orthorhombic SnS(100) on orthorhombic AlTaO4(010) / r2SCAN+rVV10 / interface separation energy 0.486 J m-2 / minimum interfacial distance 2.47 angstrom / interface dipole -0.0687 eV